Calculated properties

non-crystalline InGaZnO4 formed by cooling at 3 kelvin per picosecond, O atom (bonded to 1 In, 1 Ga and 1 Zn; 3.66 Å from the defect) at an O vacancy holding one H (charge -1; as H on metal; the missing O was bonded to 2 Ga and 1 Zn; nearest metals Zn at 1.4 Å, Ga at 1.4 Å, Ga at 2.0 Å, Zn at 3.4 Å and Zn at 3.7 Å) | r²SCAN (remark: not checked against measurements; a learned potential made the glass; it may ionize in a larger cell; metals trap two of the electrons, and in HSE06 such forms are almost never as stable as charge +1; without the cell's charged background, about 0.2 eV higher per unit of positive charge; with the core hole its sign may differ) | initial-state O 1s binding-energy shift (relative to its element's mean in the defect-free film) -0.43 eV | initial-state O 1s binding-energy shift (relative to the same atom without the defect) -0.15 eV
Br2 adsorbed on bare NiAl(110), coverage 1.08 per nm², reacted: split into 2 × Br (on Al and Ni), 1 Br-Br bond opened | RPBE | shortest bond from adsorbate Br to surface Al 2.56 Å
an adlayer of (CH3)3CN on Al-terminated Al3Ta(110), 1.86 nm² cell | rev-vdW-DF2 | work function (2.7 per nm²) 3.12 eV | work function (3.2 per nm²) 3.19 eV | work function (4.3 per nm²) 3.02 eV
GaEt3 adsorbed on hydroxylated bixbyite In2O3(111), with 3.4 bridging OH per nm², coverage 0.56 per nm², reacted: split into GaC4H10 (on O) and C2H5 (on O), 1 Ga-C bond opened | rev-vdW-DF2//r2SCAN+rVV10 (remark: not checked against measurements; electrons probably enter the slab's conduction band, so it's sensitive to the cell and method; other products may be lower) | reactive adsorption energy from the gas (negative if exothermic) -1.87 eV
Hf2Al (space group I4/mcm), r2SCAN structure | r2SCAN + Boltzmann transport with a constant mean free path (remark: this method missed its lab check; so anisotropic that a polycrystal's value can lie far from the mean) | ordinary weak-field Hall coefficient at 295 K (negative if electron-like) (field along a) 0.251 ×10⁻¹⁰ m³/C | ordinary weak-field Hall coefficient at 295 K (negative if electron-like) (field along c) 5.44 ×10⁻¹⁰ m³/C | ordinary weak-field Hall coefficient at 295 K (negative if electron-like) (averaged over directions) 1.98 ×10⁻¹⁰ m³/C
(3-aminopropyl)triethoxysilane adsorbed on bare Cu(111), coverage 0.67 per nm², intact | r2SCAN+rVV10 | shortest bond from adsorbate N to surface Cu 2.10 Å | largest change in C-N bond length on adsorption 0.017 Å | largest change in Si-O bond length on adsorption 0.014 Å | largest change in C-H bond length on adsorption 0.011 Å
a-Cu65Si35, melt-quenched | r2SCAN on PBEsol geometries (remark: a learned potential made the glass) | rough share of the projected density of states at the Fermi level (on Cu) 75 % | rough share of the projected density of states at the Fermi level (on Si) 25 %
loss of one F atom from adsorbed AlF2I to the surface, forming AlFI* and F*, on Al-terminated Al3Ti(110) | rev-vdW-DF2 | Al-F distance in the transition state (breaking bond) 3.05 Å | magnitude of the transition state's imaginary frequency (rigid slab) 120 cm-1 | net Bader charge on the adsorbate in the transition state -1.62 e | zero-point correction to the forward barrier -0.02 eV
dissociation of adsorbed CH3NCH2 into adsorbed CH3NCH and H on Mo(321) | optB88-vdW//rev-vdW-DF2 (remark: not checked against measurements) | reaction energy (each species adsorbed separately) -0.45 eV
the aqueous cleavage of the Ta-O bond of TaO(OH)2-OTaO(OH)2 (a cluster model of Ta2O5) by HCl, 3 further explicit waters, etchant at 1 mol/L, its parts already together, a path on which the metal first binds the new group | ωB97M-V/C-PCM//B3LYP-D4 (remark: this method missed its lab check; no saddle was found, so a constrained structure stands in for it; includes the metal's uptake of water; the metal may hold too few waters; forms with a further bridge, which can be much lower, were left out) | Gibbs energy of the second transition state relative to the separated reactants (Ta-O breaks, 25 °C) -89.3 kJ/mol
alpha-quartz silicon(IV) oxide, O-site As (As_O), net spin 0 μB at charge +1 and 1 μB at charge 0 | HISS (remark: the spin is unsure; a lower state was found; this method missed its lab check) | transition level above valence band (+1/0) 3.14 eV | transition level below conduction band (+1/0) 5.83 eV
m-HfO2(-111) surface without adsorbates, band of the antisymmetric deformation of CH3 bonded to N (mixed with the umbrella of CH3 bonded to N; the higher in wavenumber of 2 such; 2 modes per cell) at the reacting site after the step SiMe3(NMe2) → SiMe3* + NMe2*, 1.3 nm² cell | r2SCAN+rVV10 (remark: such values missed their lab check in r2SCAN+rVV10; the product may have lower forms) | harmonic wavenumber of the band's lowest mode 1509 cm-1 | harmonic wavenumber of the band's highest mode 1538 cm-1 | harmonic wavenumber (as seen by a field normal to the surface) 1529 cm-1 | harmonic wavenumber (as seen by a field parallel to the surface) 1524 cm-1